Calculated properties

diamond cubic Si (space group Fd-3m), Mn on Si's site, charge -1, spin 2, about Cs symmetry, nucleus: Si with 3 Si at 2.32 to 2.36 Å and 1 Mn at 2.43 Å, 2.43 Å from the atom with the most spin, mean of 2 alike; PBEsol on HSE06 geometries (remark: may be spin-contaminated); spin density integrated over the atom's Voronoi cell: 0.019 electrons
4H-SiC (space group P63mc), Cl on C's site next to a vacancy of Si, 4H polytype, charge +1, spin 1, on the hexagonal site of Si and the quasi-cubic site of C, about Cs symmetry, nucleus: Si with 4 C at 1.83 to 1.91 Å, 1.83 Å from the atom with the most spin, mean of 2 alike; r2SCAN on HSE06 geometries; spin density integrated over the atom's Voronoi cell: -0.001 electrons
monoclinic hafnium(IV) oxide, O monovacancy neighboring a La substitutional on Hf, charge -2, spin 1/2, on the O site with 3 Hf at a mean 2.08 Å, about C1 symmetry, nucleus: Hf with 6 O at 2.13 to 2.44 Å, with the most spin; DD-PBE0 on HSE06 geometries; spin density integrated over the atom's Voronoi cell: 0.372 electrons
alpha-quartz silicon(IV) oxide, H at an interstitial site neighboring a Si monovacancy, charge 0, spin 1/2, about C1 symmetry, nucleus: Si with 4 O at 1.61 to 1.62 Å, 3.11 Å from the atom with the most spin; r2SCAN on HSE06 geometries; spin density integrated over the atom's Voronoi cell: 0.000 electrons